Simulation summary

crystal & system & functional & remark & core-level Ga 2p binding-energy shift (relative to its element's mean in the defect-free film) [eV] \\
\hline
a-InGaZnO4 & Ga atom (with a share of the trapped electrons; neighbours O at 1.86, 1.89 and 1.96 Å; nearest metal In at 2.74 Å; 2.82 Å from the defect) at interstitial H (charge -1; as a hydroxyl; nearest metals Ga at 2.5 Å, Ga at 2.7 Å, In at 2.7 Å, Zn at 2.7 Å and Ga at 2.8 Å) & LAK ΔSCF on r²SCAN geometries & not checked against measurements; a learned potential made the glass; it may ionize in a larger cell; metals trap two of the electrons, and in HSE06 such forms are almost never as stable as charge +1; includes a lasting rearrangement of the glass; without the cell's charged background, about 0.2 eV higher per unit of positive charge & -0.75 \\
a-Ga2O3 & Ga atom (with a share of the trapped electrons; neighbours O at 1.90, 1.94 and 1.99 Å; nearest metal Ga at 2.46 Å; 1.87 Å from the defect) at an O vacancy (charge 0; the missing O was bonded to 3 Ga; nearest metals Ga at 1.7 Å, Ga at 1.9 Å, Ga at 3.1 Å, Ga at 3.2 Å and Ga at 3.7 Å) & r²SCAN ΔSCF & not checked against measurements; a learned potential made the glass; includes a lasting rearrangement of the glass & -0.45 \\